Calculated properties

A (021)-oriented surface of silver tin antimonide (AgSn2Sb3) [Cc, no. 9] was studied in r²SCAN+rVV10, where its surface energy equals 0.5 J/m².
stannite Cu2CdGeTe4 was studied in r²SCAN+rVV10, for its lowest face, where its E_surf equals 0.45 J/m² and its ionisation energy (IE) for this crystal face equals 4.83 eV.
The (11-20) surface of Zr5TiN6 [P63/mcm] was studied in r2SCAN, where its surface energy equals 2.0 J/m².
Within an estimate of the branch point (r²SCAN), Zn3TeS2 [Cc, no. 9] is found to have a branch-point energy EBP above the valence-band edge of 1.06 eV.
Within r²SCAN+rVV10, intermetallic RhIn3 [P42/mnm, no. 136] is found to have an average volume per atom of 22 Å^3/atom.
iron rhodium antimonide (FeRhSb6) [C2/m, no. 12] was studied in r2SCAN, where its elongation of the equilibrium crystal shape equals 1.01, its equilibrium crystal shape (ECS) flatness equals 1.004, its largest {hkl} Wulff area fraction equals 14 %, its surface energy weighted by Wulff facet area fractions equals 0.86 J/m², its energy of formation of a 5 nm nanocrystal equals -0.028 eV atom⁻¹ and its ECS sphericity equals 0.95.
A (110)-oriented surface of niobium gallium germanide (NbGaGe) [Fdd2, no. 43] was studied in RPBE, where its RPBE E_ads(N2, molecular) equals -0.42 eV.
(HNO3)(XeF2) [Pnma, no. 62] was studied in HSE06, where its calculated VBM–CBM gap equals 4.7 eV.
Dy3AsSe2 [Immm, no. 71] was studied in r²SCAN+rVV10, where its density equals 8.46 g/cm³, its energy above the convex hull of competing phases equals -4 meV/atom and its Fermi-level density of states equals 0.37 per eV per atom.
Sc2Mg2N [P-3m1] was studied in r2SCAN (remark: the magnetic order is undecided), where its net magnetic moment μ equals 0.2 μB/atom.
hafnium tin carbide (Hf5Sn2C3) [R-3m, no. 166] was studied in r2SCAN, where its shear modulus G equals 112 GPa and its Young's modulus (Y) equals 273 GPa.
the intermetallic Ti2Ni3Be (10-12) surface [P63/mmc, no. 194] was studied in r2SCAN, where its vacuum work function equals 3.8 eV.
Within r2SCAN, titanium vanadium carbide (Ti2V3C4) [C2/m, no. 12] is found to have a net magnetic moment μ of 0.0 μB/atom.
Within derived from HSE06, and from the study of self-trapping (r²SCAN, with the carrier's self-interaction removed), with any spin-orbit correction, strontium praseodymium scandium oxide (SrPrScO4) [P212121, no. 19] (remark: 4f levels left out) is found to have a calculated energy gap, corrected for any spin-orbit coupling, minus the depth of the self-trapped hole (STH) state measured from the VBM of 3.96 eV.
potassium sodium iron oxide (K2Na4Fe2O5) [P42/mnm, no. 136] was studied in r²SCAN+U, where its density equals 2.86 g/cm³ and its energy above the convex hull of competing phases equals 17 meV/atom.
Within HSE06, K2SrNb5SbCl18 [P1, no. 1] is found to have a calculated VBM–CBM gap of 1.6 eV.
A neutral Ca vacancy in CaPtSi [P21/c] (Ca-rich) was studied in r2SCAN, where its formation energy equals 2.9 eV.
Tb2Ir5P2 [P4/mmm] was studied in r2SCAN (remark: 4f moments left out), where its net magnetic moment μ equals 0.0 μB/atom.
Within LDA, a (104)-oriented surface of strontium iridium germanide (SrIr2Ge2) [I4/mmm, no. 139] is found to have a surface energy of 1.4 J/m².
Within r2SCAN, intermetallic BaRh3Pb2 [P6/mmm, no. 191] is found to have a shear modulus G of 53 GPa and a Young's modulus (Y) of 135 GPa.
Within r2SCAN, the intermetallic V2Mo13 (100) surface [P-1, no. 2] is found to have a surface energy of 3.4 J/m².
Within r2SCAN, the calcium carbonate (11-1) surface [P-1, no. 2] is found to have a surface energy of 0.5 J/m². In the lab, CaCO3 (R-3c) shows a surface energy of 0.23 J/m² (experimental).
CuInTeS [Cc] was studied in r²SCAN+rVV10, where its average volume per atom equals 25 Å^3/atom.
A (100)-oriented surface of barium zinc tin oxide (Ba4ZnSn11O16) [Pm, no. 6] was studied in r2SCAN, where its surface energy equals 0.3 J/m².
Within G0W0 with spin-orbit coupling, SrCaLaNbO6 [Pc, no. 7] is found to have a calculated VBM–CBM gap of 5.8 eV.
strontium palladium tantalum oxide (Sr8Pd23TaO32) [Imm2, no. 44] was studied in r2SCAN, where its bulk elastic modulus equals 169 GPa.
An interstitial Ni atom (Ni_i) in Ga2SiTe [I-42d, no. 122] was studied in r²SCAN+rVV10, where its binding energy for single-Ni insertion equals -1.12 eV, its relaxation volume Ω_rel of an interstitial nickel atom equals 3.5 Å³ and its ΔM_tot of the cell on adding one Ni atom equals 0.00 μB.
Ni4Nb2O9 [Pbcn] was studied in a learned potential, on slabs that it relaxed and DFT didn't, where its mean surface energy γ of the equilibrium morphology (slabs relaxed by ML force field, not by DFT) equals 1.39 J/m², its fractional contribution of the dominant facet family to the Wulff surface area, using MLFF-relaxed rather than DFT-relaxed slabs equals 38 %, its Wulff shape flatness (MLIP-relaxed slabs, no DFT relaxation) equals 1.01, its elongation of the Wulff polyhedron based on surface slabs relaxed by a machine-learned force field instead of DFT equals 1.02 and its sphericity Ψ of the Wulff construction from slabs optimized with a machine-learned interatomic potential and not with DFT equals 0.94.
MnRu5Ga4 [P4/mmm] was studied in r2SCAN (remark: the magnetic order is undecided), where its net magnetic moment μ equals 0.0 μB/atom.
The (20-23) surface of Zr4AlN2 [P63/mmc] was studied in r2SCAN, where its surface energy equals 1.8 J/m².
Within HSE06, TlSbTe2 [R-3m] is found to have a calculated smallest direct band-gap energy Eg,dir of 0.42 eV and a calculated SOC-corrected band gap of 0.13 eV.
Within r2SCAN, the intermetallic Ta3MnFe8 (10-11) surface [R3m, no. 160] is found to have a surface energy of 2.7 J/m².